Compound, Space group, System, Method, Formation energy E_f [eV]
monoclinic Ge5Si7, Cm, "V_Si^0 (site 2 of 7), 36-atom simulation cell, Ge-rich chemical potentials", SevenNet-l3i5 (machine-learned potential), 2.1